First-principles data

We ran PBE0-D3(BJ)/SMD//B3LYP-D4 on the aqueous reaction between the OH⁻ anion and Ge(OH)$_3$-H that breaks the Ge–H bond (3 additional explicit water molecules, 1 M etchant, associative mechanism) (remark: this method missed its lab check) and found that its Gibbs free energy of the product complex relative to the separated reactants at 25 °C is -7.9 kJ mol⁻¹.
We ran transition-state theory on rev-vdW-DF2//r²SCAN+rVV10 on the reaction [C3H6Cl2Si]H* + RuO4 → [C3H6Cl2Si]ORuO2(OH)* at a full inhibitor layer of trichloro(propyl)silane (bound by Si(nPr)Cl3 + H* → SiC3H7Cl2* + HCl; 2.6 per nm²) on a-Si$_3$N$_4$ with an areal density of 4.3 per nm² for NH$_2$ and 4.3 per nm² for NH (supercell area 1.16 nm², p$_{gas}$ = 10 Pa) (remark: not checked against measurements; its edge-sharing tetrahedra may be unusually reactive; one patch of a glass that a learned potential made; the slab has a lower form; with estimated vibrations) and found that its Arrhenius parameter E$_a$ for the rate constant from the adsorbed state at 250 °C is 1.03 eV, its base-10 logarithm of the unimolecular rate constant from the adsorbed state in s⁻¹ at 250 °C is 2.3, its lg(k$_{rev}$/s⁻¹), T = 250 °C is -0.3 and its log10 of the fraction of impinging molecules that react at 250 °C is -11.0.
We ran B3LYP-D4/C-PCM on Mo–O bond cleavage in MoO$_2$(OH)-OMoO$_2$OH (a cluster model of MoO$_3$) by HBr in aqueous solution (3 more waters included explicitly, 1 mol dm⁻³ etchant with its components already associated, metal first takes up the new ligand) (remark: this method missed its lab check; the vibrations don't confirm a saddle; the metal has fewer neighbors than in many solids, so may react far more easily than its film; the metal may hold too few waters; ωB97M-V's barriers on metals are below measured ones; forms with a further bridge, which can be much lower, were left out) and found that its ΔG(lower → upper point) at T = 25 °C using the barrier-determining pair from ωB97M-V is 24.7 kJ mol⁻¹.
We ran transition-state theory on r²SCAN+rVV10 with PBEsol's prefactor on a single Ru adatom on the Cu_0.75Mn_0.25 top layer of Cu(100) (remark: not checked against measurements; functionals disagree on its spin; the added element's arrangement is assumed; the prefactor is assumed, and may be tenfold off) and found that its adatom-surface atom exchange rate per path at 25 °C is 9e-06 s⁻¹, its adatom-surface atom exchange rate per path at 100 °C is 0.031 s⁻¹, its adatom-surface atom exchange rate per path at 250 °C is 330 s⁻¹ and its adatom-surface atom exchange rate per path at 400 °C is 58000 s⁻¹.
We ran r2SCAN meta-GGA on the V$_\text{O}$–H$_\text{i}$ complex in monoclinic Ga$_2$O$_3$ (on O bonded to 3 Ga at 1.91 Å on average, magnetization 0 μB per cell at charge +3 and 1 μB per cell at charge +2, not the lowest-energy form at charge +3) (remark: it has rearranged away from the named sites; one charge is never the lowest (negative U); the pair isn't bound at some charges; from an extrapolated curve; such values missed their lab check) and found that its ΔE$_{rel}$ at q = +2, initial geometry q = +3 is 1.77 eV.
When H$_\text{i}$ in corundum (Al$_2$O$_3$) (charge 0, spin 1/2, about S6 symmetry, nucleus: O with 4 Al at 1.85 to 1.97 Å, 4.23 Å from the atom with the most spin, mean of 6 alike) is calculated with r²SCAN on HSE06 geometries (remark: this charge is never the stable one), the ¹⁷O nuclear quadrupole coupling e²Qq/h is 2.22 MHz and the spin-up minus spin-down electron count in the atom's Voronoi cell is 0.002 electrons.
We ran HSE06-D3//r²SCAN+rVV10 on dicobalt hexacarbonyl tert-butylacetylene adsorbed on hydroxylated anatase TiO2(001), with 4.7 terminal OH per nm² (coverage 0.78 per nm², intact) (remark: not checked against measurements; the real surface's reconstruction is left out) and found that its E$_{ad}$ (negative values indicate attraction to the surface) is -1.29 eV.
We ran DFT-LDA on HfO$_2$ with the monoclinic P21/c structure, Nd acceptors on 18.8% of the cation sublattice, O-site vacancies (4.69%) providing charge compensation (zero stress, one Hf$_{26}$Nd$_6$O$_{61}$ special quasirandom structure (SQS)) and found that its mean static dielectric constant at fixed strain is 18.4, its lowest principal static κ at fixed strain is 16.2, its intermediate principal value of the clamped static dielectric tensor is 18.5 and its highest principal component of the static clamped-strain permittivity is 20.6.